Computed values

Task: estimate the r²SCAN+rVV10 result for a substrate-free HfO2 film 6 cation layers thick, cut parallel to the (100) plane of the monoclinic P21/c crystal (F substituted for O at 2 F per O, 2 O replaced per 27 Å² on each face) (remark: not checked against measurements).
Answer: mean bond length in cation plane 1 from each surface, averaged over both sides 2.103 angstrom, mean bond length in cation plane 2 from each surface, averaged over both sides 2.138 angstrom and mean bond length in cation plane 3 from each surface, averaged over both sides 2.125 angstrom

Q: What does r²SCAN+rVV10 give for a free-standing (100) slab of polar orthorhombic (Pca21) Hf0.5Zr0.5O2 with 7 cation layers (spontaneous polarization along c, Hf/Zr/Hf/Zr plane sequence, bare slab) (remark: not checked against measurements)?
A: The average bond length d_avg in cation layer 1 counted from the face on the positive side of the polarization is 2.052 angstrom, the average bond length d_avg in cation layer 2 counted from the face on the positive side of the polarization is 2.115 angstrom, the average bond length d_avg in cation layer 3 counted from the face on the positive side of the polarization is 2.130 angstrom, the average bond length d_avg in cation layer 4 counted from the face on the positive side of the polarization is 2.133 angstrom, the average bond length d_avg in cation layer 5 counted from the face on the positive side of the polarization is 2.131 angstrom and the average bond length d_avg in cation layer 6 counted from the face on the positive side of the polarization is 2.117 angstrom.

Q: What does r²SCAN+rVV10 give for a free-standing (011) film of 8 cation layers cut from non-polar orthorhombic (Pbcn) ZrO2 (indexed on a 5.0 × 5.6 × 5.2 Å cell, with 3 H2O taken up on each face per 38 Å² cell) (remark: not checked against measurements; the Pbcn crystal isn't quite a minimum; sensitive to the arrangement of H)?
A: The mean nearest-neighbor cation–anion distance in cation layer 1 from the face with higher E_vac is 2.123 angstrom, the mean nearest-neighbor cation–anion distance in cation layer 2 from the face with higher E_vac is 2.109 angstrom, the mean nearest-neighbor cation–anion distance in cation layer 3 from the face with higher E_vac is 2.097 angstrom, the mean nearest-neighbor cation–anion distance in cation layer 4 from the face with higher E_vac is 2.098 angstrom, the mean nearest-neighbor cation–anion distance in cation layer 5 from the face with higher E_vac is 2.098 angstrom and the mean nearest-neighbor cation–anion distance in cation layer 6 from the face with higher E_vac is 2.098 angstrom.

Task: estimate the r²SCAN+rVV10 result for a (11-20) slab in vacuum with 14 cation layers cleaved from bulk wurtzite ZnO (space group P6_3mc) (no adsorbates) (remark: not checked against measurements).
Answer: mean bond length in cation plane 1 from each surface, averaged over both sides 1.889 angstrom, mean bond length in cation plane 2 from each surface, averaged over both sides 1.966 angstrom, mean bond length in cation plane 3 from each surface, averaged over both sides 1.971 angstrom, mean bond length in cation plane 4 from each surface, averaged over both sides 1.969 angstrom, mean bond length in cation plane 5 from each surface, averaged over both sides 1.968 angstrom and mean bond length in cation plane 6 from each surface, averaged over both sides 1.968 angstrom

Task: estimate the r²SCAN+rVV10 result for a (010)-oriented freestanding β-Ga2O3 (C2/m) film 10 cation layers thick (Miller indices referred to a 12.2 × 3.0 × 5.8 Å cell, under -2% biaxial strain, clean surfaces) (remark: not checked against measurements).
Answer: mean bond length in cation plane 1 from each surface, averaged over both sides 1.840 angstrom, mean bond length in cation plane 2 from each surface, averaged over both sides 1.876 angstrom, mean bond length in cation plane 3 from each surface, averaged over both sides 1.916 angstrom, mean bond length in cation plane 4 from each surface, averaged over both sides 1.915 angstrom and mean bond length in cation plane 5 from each surface, averaged over both sides 1.916 angstrom

Q: What does r²SCAN+rVV10 give for an unsupported 6-cation-layer slab model of the rutile (P42/mnm) TiO2 (100) surface (2×2 cell, with 3 × (O replaced by 2 F) on each face per 54 Å² cell) (remark: not checked against measurements)?
A: The mean bond length in cation plane 1 from each surface, averaged over both sides is 1.876 angstrom, the mean bond length in cation plane 2 from each surface, averaged over both sides is 1.940 angstrom and the mean bond length in cation plane 3 from each surface, averaged over both sides is 1.951 angstrom.

Task: estimate the r²SCAN+rVV10 result for a free-standing (0001) film of 10 cation layers cut from wurtzite (P63mc) GaN (2×2 cell, with 3 × (OH⁻ added on the positive face and H⁺ added on the negative face) per 35 Å² cell) (remark: not checked against measurements).
Answer: average bond length d_avg in cation layer 1 counted from the face on the positive side of the polarization 1.941 angstrom, average bond length d_avg in cation layer 2 counted from the face on the positive side of the polarization 1.950 angstrom, average bond length d_avg in cation layer 3 counted from the face on the positive side of the polarization 1.948 angstrom, average bond length d_avg in cation layer 4 counted from the face on the positive side of the polarization 1.948 angstrom, average bond length d_avg in cation layer 5 counted from the face on the positive side of the polarization 1.948 angstrom and average bond length d_avg in cation layer 6 counted from the face on the positive side of the polarization 1.948 angstrom

Task: estimate the r²SCAN+rVV10 result for a freestanding Al2O3 thin film with (010) surfaces and 5 cation layers derived from the bulk θ structure (C2/m) (indices based on a 11.8 × 2.9 × 5.6 Å unit cell, bare surfaces) (remark: not checked against measurements; it may have no barrier to the lower form; only metastable).
Answer: mean nearest-neighbor cation–anion distance in cation layer 1 from the face with higher E_vac 1.745 angstrom, mean nearest-neighbor cation–anion distance in cation layer 2 from the face with higher E_vac 1.801 angstrom, mean nearest-neighbor cation–anion distance in cation layer 3 from the face with higher E_vac 1.853 angstrom, mean nearest-neighbor cation–anion distance in cation layer 4 from the face with higher E_vac 1.848 angstrom and mean nearest-neighbor cation–anion distance in cation layer 5 from the face with higher E_vac 1.743 angstrom

Q: What does r²SCAN+rVV10 give for a (10-10) slab in vacuum with 6 cation layers cleaved from bulk wurtzite AlN (space group P6_3mc) (no adsorbates) (remark: not checked against measurements)?
A: The mean bond length in cation plane 1 from each surface, averaged over both sides is 1.840 angstrom, the mean bond length in cation plane 2 from each surface, averaged over both sides is 1.888 angstrom and the mean bond length in cation plane 3 from each surface, averaged over both sides is 1.888 angstrom.